Simulation summary

At the PBEsol level, the band of the bend of NH bonded to three Al (the lower in wavenumber of 2 such; one mode per cell) at the reacting site after the step O-H* + HfCl4 → O-HfCl3* + HCl on AlN(10-10) with all Al on-top sites singly occupied by OH and all N on-top sites by H (0.9 nm² cell) (remark: the product may have lower forms) shows a harmonic frequency of 926 1/cm.

At the PBEsol level, randomly distributed substitutional Zn on Ru sites in ruthenium aluminide (Pm-3m) (11.8 per 100 lattice sites, or 24% of the Ru sites) shows an RMS atomic displacement from lattice sites of 0.12 angstrom and a largest eigenvalue of the strain tensor relative to the volume-matched perfect crystal, in any cell, accurate to within 2 points of 0.7 %.